Simulation summary

With r²SCAN, we obtain for monoclinic InPO$_{4}$·2H$_{2}$O (at 300 K) a lattice component of thermal conductivity (κ$_{l}$) of 2.3 W m-1 K-1, a phonon thermal conductivity of the isotopically pure crystal of 2.3 W m-1 K-1, a κ$_{L}$ at 100 nm grain size of 1.9 W m-1 K-1, a lattice heat diffusivity of 1.0 mm²/s and a specific-heat-weighted anharmonic phonon linewidth in percent of frequency of 3.6.
Calculations on TiZrPb$_{2}$O$_{6}$ [#107] with GW (G₀W₀@r2SCAN) yield a computed bandgap of 3.74 eV.
Calculations on holes in M-type LuTaO4 [C2/c] with HSE06 with spin–orbit coupling yield a Seebeck coefficient α for a doping density of 1e+18/cm³ at 600 K of 726 uV/K, a Seebeck coefficient α for a doping density of 1e+19/cm³ at 600 K of 527 uV/K, a Seebeck coefficient α for a doping density of 1e+20/cm³ at 600 K of 332 uV/K and a Seebeck coefficient α for a doping density of 1e+21/cm³ at 600 K of 156 uV/K.
With r²SCAN, we obtain for PtNi$_{8}$ [#139] an electric field gradient V$_{zz}$ at Pt of 2.46 ×10²¹ V/m² and an asymmetry parameter of the electric field gradient at Pt of 0.00.
Calculations on Zn2GeSiAs4 [I-4] with r²SCAN yield a polaronic hole mass of 0.32 mₑ.
Calculations on Pt$_{3}$PdRh$_{4}$ [#12] with r²SCAN yield a C25 of 2.2 GPa.
With r²SCAN, we obtain for Al$_{2}$PtNi [#123] an electric field gradient V$_{zz}$ at Pt of -2.73 ×10²¹ V/m² and an asymmetry parameter of the electric field gradient at Pt of 0.00.
With r²SCAN, we obtain for Zn$_{2}$AuCa$_{2}$P$_{3}$ [#194] an electric field gradient V$_{zz}$ at Au of 59.5 ×10²¹ V/m² and an asymmetry parameter of the electric field gradient at Au of 0.00.
Calculations on NiCr$_{3}$S$_{6}$O$_{24}$ [#146] (at 300 K) with r2SCAN+U yield a cutoff frequency for 50% of the phonon heat transport of 54 cm-1 and a cutoff frequency for 90% of the phonon heat transport of 176 cm-1.
With r2SCAN shifted to the HSE06 gap, we obtain for AgCs$_{2}$F$_{6}$ [#139] a computed onset energy in excess of the band gap E$_{g}$ of 0.36 eV, a direct absorption coefficient at 589 nm of 0.00 per μm and an ideal solar cell efficiency for a 0.5 μm thick absorber with direct absorption only of 5.0 %.
Calculations on CsTeF6 [R-3m] with r²SCAN yield a computed lowest direct bandgap of 0.84 eV and a computed band gap including spin-orbit coupling of 0.68 eV.
Calculations on La2Cu4AuGa3 [P-4m2] with r²SCAN yield an electric field gradient V$_{zz}$ at Au of 21.9 ×10²¹ V/m² and an asymmetry parameter of the electric field gradient at Au of 0.00.